First-principles data

- FrMoF4 (P4/mbm): r2SCAN+U electron DOS mass mde 2.3 mₑ, CB effective density of states at room temperature 8.9e+19 cm⁻³, energy separation to the next conduction band of the same spin 0.48 eV, hole effective mass 35 mₑ, valence-band density-of-states effective mass 31 mₑ, valence band effective density of states Nv at room temperature 4.3e+21 cm⁻³
- Rb8OBr3Cl3 (R-3m): r2SCAN+rVV10 electron DOS mass mde 0.52 mₑ, CB effective density of states at room temperature 9.3e+18 cm⁻³, energy distance from the lowest conduction band to the next 1.51 eV, valence-band density-of-states effective mass 40 mₑ, valence band effective density of states Nv at room temperature 6.3e+21 cm⁻³, energy separation ΔE to the next valence band 0.00 eV
- Cs3U2O7 (Cmcm): r2SCAN+U electron DOS mass mde 32 mₑ, CB effective density of states at room temperature 4.4e+21 cm⁻³, energy separation to the next conduction band of the same spin 0.00 eV, E_CBM(opposite spin) − E_CBM 0.03 eV, valence-band density-of-states effective mass 28 mₑ, valence band effective density of states Nv at room temperature 3.7e+21 cm⁻³
- Ba3Sb4Se9 (P2_1/c): r2SCAN+rVV10 electron DOS mass mde 1.9 mₑ, CB effective density of states at room temperature 6.6e+19 cm⁻³, energy distance from the lowest conduction band to the next 0.00 eV, hole effective mass 3.7 mₑ, valence-band density-of-states effective mass 6.2 mₑ, valence band effective density of states Nv at room temperature 3.9e+20 cm⁻³
- Y3BiO7 (Cmcm): r2SCAN meta-GGA electron DOS mass mde 0.69 mₑ, CB effective density of states at room temperature 1.4e+19 cm⁻³, energy distance from the lowest conduction band to the next 0.91 eV, hole effective mass 1.8 mₑ, valence-band density-of-states effective mass 2.2 mₑ, valence band effective density of states Nv at room temperature 8e+19 cm⁻³
- BaZnCm2O5 (I4/mcm): r2SCAN meta-GGA electron DOS mass mde 1.5 mₑ, CB effective density of states at room temperature 4.6e+19 cm⁻³, energy separation to the next conduction band of the same spin 0.41 eV, hole effective mass 1.7 mₑ, valence-band density-of-states effective mass 2.9 mₑ, valence band effective density of states Nv at room temperature 1.2e+20 cm⁻³
- SiC3H9Cl (P2_1/m): r2SCAN+rVV10 electron DOS mass mde 0.54 mₑ, CB effective density of states at room temperature 9.9e+18 cm⁻³, energy distance from the lowest conduction band to the next 0.79 eV, hole effective mass 4.7 mₑ, valence-band density-of-states effective mass 8.5 mₑ, valence band effective density of states Nv at room temperature 6.2e+20 cm⁻³
- MoF5 (molybdenum pentafluoride) (C2/m): r2SCAN+U+rVV10 electron DOS mass mde 10 mₑ, CB effective density of states at room temperature 8.2e+20 cm⁻³, energy separation to the next conduction band of the same spin 0.00 eV, E_CBM(opposite spin) − E_CBM 0.06 eV, hole effective mass 14 mₑ, valence-band density-of-states effective mass 15 mₑ
- Ba4TiIr2O10 (Cmc2_1): r2SCAN meta-GGA electron DOS mass mde 6.7 mₑ, CB effective density of states at room temperature 4.4e+20 cm⁻³, energy distance from the lowest conduction band to the next 0.00 eV, hole effective mass 4.2 mₑ, valence-band density-of-states effective mass 8.2 mₑ, valence band effective density of states Nv at room temperature 5.9e+20 cm⁻³
- SrZrO3 (Imma): r2SCAN meta-GGA electron DOS mass mde 0.86 mₑ, CB effective density of states at room temperature 2e+19 cm⁻³, energy distance from the lowest conduction band to the next 0.16 eV, hole effective mass 2.5 mₑ, valence-band density-of-states effective mass 5.0 mₑ, valence band effective density of states Nv at room temperature 2.8e+20 cm⁻³
- CsCu2Br3 (Cmcm): r2SCAN+rVV10 electron DOS mass mde 0.35 mₑ, CB effective density of states at room temperature 5.1e+18 cm⁻³, energy distance from the lowest conduction band to the next 1.58 eV, hole effective mass 2.8 mₑ, valence-band density-of-states effective mass 2.4 mₑ, valence band effective density of states Nv at room temperature 9.5e+19 cm⁻³
- Pb3GeBr6Cl2 (C2/m): r2SCAN+rVV10 electron DOS mass mde 0.44 mₑ, CB effective density of states at room temperature 7.4e+18 cm⁻³, energy distance from the lowest conduction band to the next 0.35 eV, hole effective mass 1.1 mₑ, valence-band density-of-states effective mass 1.4 mₑ, valence band effective density of states Nv at room temperature 4.3e+19 cm⁻³